Simulation summary

When monoclinic MgCa₂AsClI₂ (Pm, monoclinic) is calculated with BEEF-vdW, the softest optical mode frequency at q = 0 (negative if unstable) is 19.59 cm^-1.

When monoclinic Sr₂Ge₄Te₅S (C2/m, monoclinic) is calculated with hybrid DFT (HSE06), the average nearest-neighbor distance at the 6-coordinate Ge site is 3.020 Å.